First-principles data

Q: What does r2SCAN give for the Al 2p core level of Al5Rh2 in P6_3/mmc, #194 (reference: aluminium, in space group 225)?
A: The binding energy with respect to E_F is 72.86 eV, the BE shift is 0.16 eV, the initial-state core-level shift is -0.18 eV and the relaxation contribution to the binding energy shift is 0.35 eV.

Q: What does r2SCAN give for the Nb 3d core level of NbS in P-6m2 (reference: niobium, in space group 229)?
A: The binding energy with respect to E_F is 203.77 eV, the BE shift is 1.47 eV, the initial-state core-level shift is 1.73 eV and the relaxation contribution to the binding energy shift is -0.25 eV.

Task: estimate the r2SCAN result for the S 2p core level of Pd3S in Cmcm, #63 (reference: 2H-TaS2, in space group 194).
Answer: binding energy with respect to E_F 162.84 eV, BE shift 2.03 eV, initial-state core-level shift 2.32 eV and relaxation contribution to the binding energy shift -0.29 eV

Q: What does r2SCAN give for the Ta 4f core level of Al2Ta3C in P4_132, #213 (reference: tantalum, in space group 229)?
A: The binding energy with respect to E_F is 22.68 eV, the BE shift is 1.08 eV, the initial-state core-level shift is 0.91 eV and the relaxation contribution to the binding energy shift is 0.18 eV.